Within HISS, Ni2P2Yb in Fmmm, #69 is found to have a density of states within about 0.4 eV of the Fermi level of 0.295 states/eV per atom. Within r2SCAN-L, Pb substituting for Sn in TaNbSn4 in I4/mcm (1 in 16) is found to have a density of states within about 0.4 eV of the Fermi level of 0.569 states/eV per atom. Within DFT (LDA), a neutral Sc vacancy in ScPt5P in P4/mmm (28-atom cell) is found to have a density of states within about 0.4 eV of the Fermi level of 0.391 states/eV per atom. Ge4NiPtZr2 in Pm, #6 was studied in DFT-r2SCAN, where its density of states within about 0.4 eV of the Fermi level equals 0.418 states/eV per atom.